hydroxylated (101) surface of α-cristobalite SiO₂, 4.9 OH nm⁻², all single silanols, reaction O-Hf(C5H5)(NMe2)2* + H → O-Hf(C5H5)(NMe2)* + HNMe2 (ligand's removal by a hydrogen atom; following O-H* + HfCp(NMe2)3 → O-Hf(C5H5)(NMe2)2* + HNMe2; the grafted Hf is bonded to one O of the surface), slab model with a 1.63 nm² lateral cell
functional: r2SCAN+rVV10
remark: not checked against measurements; other bonds change too
ΔE_rxn from the separated reactants to the separated products: -0.33 eV
ΔE_rxn from the separated reactants to the adsorbed products, prior to desorption: -1.46 eV
desorption energy of the gaseous product: 1.13 eV

Mo(110) surface reaction step Al(CH₃)₂(s) + MoF₆(s) → Al(CH₃)₂F(s) + MoF₅(s), with (s) denoting an adsorbed surface species
functional: r2SCAN+rVV10//rev-vdW-DF2
remark: this method puts whole depositions too far uphill; an adsorbed state has a lower form, perhaps behind a barrier; a pose with a barely broken bond is lower
reaction energy with each species adsorbed separately: -2.30 eV

amorphous TiO2 with 4.1 OH per nm², reaction O-H* + Hf(MeCp)2Me2 → O-Hf(MeCp)Me2* + MeCpH (Hf(MeCp)2Me2 = dimethylbis(methylcyclopentadienyl)hafnium), 1.46 nm² cell
functional: ωB97M-V//r2SCAN+rVV10
remark: not checked against measurements; one patch of a glass that a learned potential made
ΔE_rxn (separated reactants → separated products): -0.61 eV

bare Ru(0001), reaction RuCpEt(CO)2 → Ru(C5H5)Et(CO)* + CO* (RuCpEt(CO)2 = dicarbonyl(cyclopentadienyl)(ethyl)ruthenium) at a full inhibitor layer of acetylacetone (enol) (bound by Hacac → C5H7O2* + ½ H2; 2.5 per nm²), less one molecule per cell,, 1.57 nm² cell
functional: r2SCAN+rVV10
remark: not checked against measurements
E(adsorbed products) − E(separated reactants): -1.70 eV

Langmuir–Hinshelwood step Ti(CH₃CH(CH₂)CH₃)(CH₃)Cl₂(ad) + H(ad) → Ti(CH₃)Cl₂(ad) + CH₃CH(CH₃)CH₃(ad) on Al₃Ti(110) with Al termination
functional: RPBE//rev-vdW-DF2
remark: this method puts whole depositions too far uphill
reaction energy with each species adsorbed separately: -0.92 eV

reaction Ir(EtCp)(CO)2* → Ir(CO)2* + (EtCp)* on Ir(111)
functional: rev-vdW-DF2
remark: this method puts whole depositions too far uphill
reaction energy with each species adsorbed separately: -0.22 eV

decomposition SiHF₃* → SiHF₂* + F* over Si-terminated PtSi(011), indexed with b < a < c
functional: r2SCAN+rVV10//rev-vdW-DF2
remark: not checked against measurements
reaction energy with each species adsorbed separately: -1.20 eV

Ge(100) (2×1) reconstructed surface with every dimer atom capped by one H, reaction Ge-H* + BCl3 → Ge-Cl* + BHCl2, 1.28 nm² of surface per supercell
functional: optB88-vdW//r2SCAN+rVV10
remark: not checked against measurements
E(adsorbed products) − E(separated reactants): -0.49 eV
ΔE_rxn (separated reactants → separated products): -0.17 eV
desorption energy of the gaseous by-product: 0.31 eV

CH₂NH* → CHNH* + H* on the Si-terminated Mo₅Si₃(110) surface
functional: RPBE//rev-vdW-DF2
remark: not checked against measurements
reaction energy with each species adsorbed separately: 0.22 eV

the reaction hfac* + CH3CH2OH* → Hhfac* + CH3CH2O* on Cu(111), Hhfac: hexafluoroacetylacetone (enol), hfac: hexafluoroacetylacetonate
functional: rev-vdW-DF2
remark: not checked against measurements
reaction energy with each species adsorbed separately: 0.01 eV

reaction of adsorbed TaBr₂ with adsorbed H to form adsorbed TaBr and adsorbed HBr on the Al-terminated (110) facet of Al₃Ta
functional: rev-vdW-DF2
remark: this method puts whole depositions too far uphill
reaction energy with each species adsorbed separately: 1.80 eV

the reaction Al(CH3CH(CH2)CH3)3* + Ni(tmeda)Cl2* → Al(CH3CH(CH2)CH3)3Cl* + Ni(tmeda)Cl* on Al/Ni-terminated NiAl(110), tmeda: tetramethylethylenediamine
functional: RPBE//rev-vdW-DF2
remark: this method puts whole depositions too far uphill
reaction energy with each species adsorbed separately: -0.63 eV

the reaction CHCO* → CHC* + O* on Ni(111)
functional: r2SCAN+rVV10//rev-vdW-DF2
remark: not checked against measurements
reaction energy with each species adsorbed separately: -0.19 eV

the reaction SiFI* → SiI* + F* on Si-terminated ZrSi2(021) (axes c < a < b)
functional: r2SCAN+rVV10//rev-vdW-DF2
remark: not checked against measurements
reaction energy with each species adsorbed separately: -0.40 eV

clean W(110) surface, reaction Mo(NtBu)2(NMe2)2 → Mo(NtBu)2(NMe2)* + NMe2* (Mo(NtBu)2(NMe2)2 = bis(tert-butylimido)bis(dimethylamido)molybdenum) at a full inhibitor layer of aniline (bound by aniline → C6H6N* + ½ H2; 2.0 per nm²), 1.48 nm² of surface per supercell
functional: rev-vdW-DF2//r2SCAN+rVV10
remark: not checked against measurements
E(adsorbed products) − E(separated reactants): 0.05 eV

a-HfO₂ (6.7 OH/nm²), reaction [C6H6N]* + MoCl5 → Cl* + [C6H6N]MoCl4 at a full inhibitor layer of aniline (bound by aniline + OH* → C6H6N* + H2O; 4.2 per nm²), 1.19 nm² of surface per supercell
functional: optB88-vdW//r2SCAN+rVV10
remark: not checked against measurements; one patch of a glass that a learned potential made
E(adsorbed products) − E(separated reactants): -1.88 eV

otherwise H-covered 4H-SiC(000-1) with bilayer steps, reaction C2H4(g) → C2H4* (addition to dangling bonds; one C atom bonds to each site) at an atom of a step's edge and the lower terrace's nearest (bare Si and bare C), 2.62 nm² cell
functional: r2SCAN+rVV10
remark: not checked against measurements
reaction energy from separated reactants to product: -3.65 eV

reaction Ti(Cp)* → Ti(cyclo[CCHCHCHCH])* + H* on Si-terminated C49-TiSi2(021) (axes a < c < b)
functional: optB88-vdW//rev-vdW-DF2
remark: this method puts whole depositions too far uphill
reaction energy with each species adsorbed separately: 0.38 eV

bare GaN(101̄0) slab, etch step (*N)2(*NH)GaCl → the surface without it + GaCl(g) (GaCl leaving; once the site has reacted with 1 HCl), simulation box with 0.99 nm² in-plane area
functional: RPBE//r2SCAN+rVV10
remark: not checked against measurements; it's only for a move to another site
reaction energy (to the adsorbed products, before desorption): 2.72 eV

bare TiN(100), reaction HfCl4 → HfCl3* + Cl* at a full inhibitor layer of butanal (bound by butanal → C4H7O* + ½ H2; 5.6 per nm²), 1.78 nm² cell
functional: optB88-vdW//r2SCAN+rVV10
remark: not checked against measurements; other bonds change too
E(adsorbed products) − E(separated reactants): -1.21 eV

SiClI* -> SiCl* + I* on δ-Ni₂Si(100) with Ni termination, in the b < a < c setting
functional: r2SCAN+rVV10//rev-vdW-DF2
remark: not checked against measurements; an adsorbate has partly split
reaction energy with each species adsorbed separately: -0.14 eV

CH₂CHCCH₂(ads) → CH₂CCHCH(ads) + H(ads) on the Rh(111) surface
functional: rev-vdW-DF2
remark: not checked against measurements
reaction energy with each species adsorbed separately: -0.09 eV

CH₃CHNCH₃(a) → CH₃CNCH₃(a) + H(a) on IrAl(110)-Al/Ir
functional: RPBE//rev-vdW-DF2
remark: not checked against measurements
reaction energy with each species adsorbed separately: -0.63 eV

porous OSG (SiCOH) network of composition Si₂₇C₁₈O₄₅H₅₄ with three Si atoms for every two methyl groups, reaction Si-O + HBr → Si-Br + H-O of one molecule with one Si-O bond, attack on Si bonded to 4 O, cleaving one typical 1.62 Å bond to O that bridges 2 Si at 141°
functional: r2SCAN+rVV10
remark: this method missed its lab check on reaction energies; the glass is a bond-switching model
net reaction energy E_rxn (reference: molecule in vacuum and empty glass matrix, negative values favorable): 0.08 eV

PH₂(a) → PH(a) + H(a) on CoAl(110)-Al/Co
functional: RPBE//rev-vdW-DF2
remark: not checked against measurements
reaction energy with each species adsorbed separately: -0.21 eV